Simulation summary

Compound & Space group & System & Theory & Surface energy per unit area [J m-2] \\
\hline
Ta2VB4 & Immm & (017) surface & r²SCAN & 3.19 \\